| formula | space group | theory | result |
|---|---|---|---|
| Mn4Ni15In | P4/mmm | r²SCAN | ħω_p 4.64 eV; Fermi-surface rms average of vF 4.34 ×10⁵ m/s; ρ·λ 11.9 ×10⁻¹⁶ Ω m²; minimum plasma frequency 4.19 eV; ωp,max 4.84 eV; ρλ product along the best axis 10.5 ×10⁻¹⁶ Ω m² |
| Pd3Cu2In | Cmmm | r²SCAN | ħω_p 5.89 eV; Fermi-surface rms average of vF 8.58 ×10⁵ m/s; ρ·λ 12.6 ×10⁻¹⁶ Ω m²; minimum plasma frequency 5.04 eV; ωp,max 7.00 eV; ρλ product along the best axis 9.48 ×10⁻¹⁶ Ω m² |
| Nb2RhAl3 | P6_3/mmc | r²SCAN | ħω_p 3.24 eV; Fermi-surface rms average of vF 3.18 ×10⁵ m/s; ρ·λ 16.2 ×10⁻¹⁶ Ω m²; minimum plasma frequency 2.89 eV; ωp,max 3.84 eV; ρλ product along the best axis 12.1 ×10⁻¹⁶ Ω m² |
| TiMo | Imma | r²SCAN | ħω_p 5.07 eV; Fermi-surface rms average of vF 3.78 ×10⁵ m/s; ρ·λ 7.72 ×10⁻¹⁶ Ω m²; minimum plasma frequency 4.07 eV; ωp,max 6.37 eV; ρλ product along the best axis 4.99 ×10⁻¹⁶ Ω m² |
| La3GdO | Pm-3m | r2SCAN+rVV10 | ħω_p 3.10 eV; Fermi-surface rms average of vF 3.71 ×10⁵ m/s; ρ·λ 20.4 ×10⁻¹⁶ Ω m² |
| Ti4CoPd3 | P4/mmm | r²SCAN | ħω_p 3.87 eV; Fermi-surface rms average of vF 3.23 ×10⁵ m/s; ρ·λ 11.6 ×10⁻¹⁶ Ω m²; minimum plasma frequency 3.11 eV; ωp,max 4.20 eV; ρλ product along the best axis 9.60 ×10⁻¹⁶ Ω m² |
| Ba2Ag3In2 | Cmcm | r²SCAN | ħω_p 3.19 eV; Fermi-surface rms average of vF 4.78 ×10⁵ m/s; ρ·λ 25.1 ×10⁻¹⁶ Ω m²; minimum plasma frequency 2.85 eV; ωp,max 3.53 eV; ρλ product along the best axis 22.5 ×10⁻¹⁶ Ω m² |
| Mg3GeN | Pm-3m | r²SCAN | ħω_p 4.20 eV; Fermi-surface rms average of vF 4.05 ×10⁵ m/s; ρ·λ 13.3 ×10⁻¹⁶ Ω m²; transport spin polarisation -12 % |
| La6CoIrPt2 | R3 | r²SCAN | ħω_p 1.88 eV; Fermi-surface rms average of vF 2.47 ×10⁵ m/s; ρ·λ 37.3 ×10⁻¹⁶ Ω m²; minimum plasma frequency 1.83 eV; ωp,max 1.98 eV; ρλ product along the best axis 35.4 ×10⁻¹⁶ Ω m² |
| Sc4P3Te | P6_3/mmc | r²SCAN | ħω_p 2.68 eV; Fermi-surface rms average of vF 5.34 ×10⁵ m/s; ρ·λ 36.6 ×10⁻¹⁶ Ω m²; minimum plasma frequency 0.40 eV; ωp,max 3.28 eV; ρλ product along the best axis 24.6 ×10⁻¹⁶ Ω m² |
| Sc2CoRu5B2 | P4/mbm | r²SCAN | ħω_p 2.98 eV; Fermi-surface rms average of vF 2.49 ×10⁵ m/s; ρ·λ 15.9 ×10⁻¹⁶ Ω m²; minimum plasma frequency 1.59 eV; ωp,max 4.65 eV; ρλ product along the best axis 7.17 ×10⁻¹⁶ Ω m² |
| Sr5Si3F | I4/mcm | r²SCAN | ħω_p 1.06 eV; Fermi-surface rms average of vF 1.68 ×10⁵ m/s; ρ·λ 80.5 ×10⁻¹⁶ Ω m²; minimum plasma frequency 0.97 eV; ωp,max 1.23 eV; ρλ product along the best axis 55.9 ×10⁻¹⁶ Ω m² |
| Sc2CoGaSe | P4/nmm | r²SCAN | ħω_p 2.64 eV; Fermi-surface rms average of vF 3.27 ×10⁵ m/s; ρ·λ 24.0 ×10⁻¹⁶ Ω m²; minimum plasma frequency 1.60 eV; ωp,max 3.03 eV; ρλ product along the best axis 18.1 ×10⁻¹⁶ Ω m² |
| CrRhO4 | Cmmm | r2SCAN+U | ħω_p 2.24 eV; Fermi-surface rms average of vF 3.17 ×10⁵ m/s; ρ·λ 32.5 ×10⁻¹⁶ Ω m²; minimum plasma frequency 2.16 eV; ωp,max 2.40 eV; ρλ product along the best axis 30.4 ×10⁻¹⁶ Ω m² |
| La2Ni3AlSn4 | P-4m2 | r²SCAN | ħω_p 3.95 eV; Fermi-surface rms average of vF 5.30 ×10⁵ m/s; ρ·λ 18.0 ×10⁻¹⁶ Ω m²; minimum plasma frequency 2.43 eV; ωp,max 4.52 eV; ρλ product along the best axis 14.0 ×10⁻¹⁶ Ω m² |
| Ti2Mn3Fe | R-3m | r²SCAN | ħω_p 2.83 eV; Fermi-surface rms average of vF 2.98 ×10⁵ m/s; ρ·λ 21.4 ×10⁻¹⁶ Ω m²; minimum plasma frequency 2.78 eV; ωp,max 2.91 eV; ρλ product along the best axis 20.2 ×10⁻¹⁶ Ω m² |